Calculated properties

Task: estimate the r2SCAN result for an O atom (bonded to 1 In, 1 Ga and 1 Zn; to 2 In and 1 Ga without the defect; 2.22 Å from the defect) at an O vacancy holding one H (charge +1; as H on metal; the missing O was bonded to 1 In and 3 Zn; nearest metals Zn at 1.9 Å, Zn at 2.3 Å, In at 2.6 Å, Zn at 2.9 Å and Ga at 3.2 Å) in InGaZnO₄ (amorphous, quench rate = 270 K/ps) (remark: not checked against measurements; a learned potential made the glass; includes a lasting rearrangement of the glass; without the cell's charged background, about 0.2 eV higher per unit of positive charge; with the core hole its sign may differ).
Answer: initial-state O 1s binding-energy shift (relative to its element's mean in the defect-free film) -0.47 eV and initial-state O 1s binding-energy shift (relative to the same atom without the defect) -0.69 eV

Task: estimate the r2SCAN result for an O atom (bonded to 1 In and 2 Ga; 2.78 Å from the defect) at interstitial H (charge -1; as H on metal; nearest metals Ga at 1.6 Å, Ga at 2.4 Å, Ga at 2.7 Å, Ga at 2.8 Å and Zn at 3.4 Å) in a-InGaZnO (In:Ga:Zn = 1:2:1) (remark: not checked against measurements; a learned potential made the glass; usually not the lowest form at this charge; without the cell's charged background, about 0.2 eV higher per unit of positive charge; with the core hole its sign may differ).
Answer: initial-state O 1s binding-energy shift (relative to its element's mean in the defect-free film) 0.45 eV and initial-state O 1s binding-energy shift (relative to the same atom without the defect) -0.11 eV